Calculations on a Ga atom (neighbours O at 1.82, 1.87, 1.89 and 1.90 Å; nearest metal Zn at 2.88 Å; 5.29 Å from the defect) at an O vacancy holding one H (charge 0; as H on metal; the missing O was bonded to 2 Ga and 2 Zn; nearest metals Ga at 1.7 Å, Zn at 2.5 Å, Ga at 2.9 Å, In at 3.3 Å and Zn at 3.5 Å) in a-InGaZnO₄ (low density, 5.24 g/cc) with r2SCAN (remark: a learned potential made the glass; this form is never the stable one in HSE06) yield an integrated s spin density within the atom's PAW sphere of 0.003 electrons, a p-orbital spin population in the atom's PAW sphere of 0.002 electrons and a d-orbital spin population in the atom's PAW sphere of 0.002 electrons.